Computed values

When Ga₃AsO₆ (R3m) is calculated with r2SCAN+rVV10, the density is 5.32 g/cm³, the energy above competing phases is 173 meV/atom and the cohesive energy is 4.69 eV/atom.
We ran r2SCAN meta-GGA on PaP₂ (P4/nmm) and found that its density is 8.29 g/cm³, its energy above competing phases is 6 meV/atom, its cohesive energy is 5.54 eV/atom and its states at Fermi level is 0.54 per eV per atom.
When Nb₂AuPd₃Te₁₂ (C2/m) is calculated with r2SCAN+rVV10, the density is 7.59 g/cm³, the energy above competing phases is 32 meV/atom, the cohesive energy is 3.72 eV/atom and the states at Fermi level is 0.30 per eV per atom.
We ran r2SCAN+rVV10 on Zn₃CdS₄ (Pmn2₁) and found that its density is 4.39 g/cm³, its energy above competing phases is 8 meV/atom and its cohesive energy is 3.25 eV/atom.
When Ga₆As₄O₁₅ (P6₃mc) is calculated with r2SCAN meta-GGA, the density is 4.91 g/cm³ and the cohesive energy is 4.54 eV/atom.
When Zr₂Hf₅CsN₈ (R-3m) is calculated with r2SCAN meta-GGA, the density is 10.49 g/cm³, the energy above competing phases is 64 meV/atom, the cohesive energy is 6.88 eV/atom and the states at Fermi level is 0.25 per eV per atom.
When Zn₁₂Li₁₄N₁₃ (P1) is calculated with r2SCAN meta-GGA, the density is 4.76 g/cm³, the energy above competing phases is 10 meV/atom, the cohesive energy is 3.00 eV/atom and the states at Fermi level is 0.16 per eV per atom.
When Zn₂Na₃SbO₆ (C2/m) is calculated with r2SCAN meta-GGA, the density is 5.21 g/cm³, the energy above competing phases is -14 meV/atom and the cohesive energy is 3.93 eV/atom.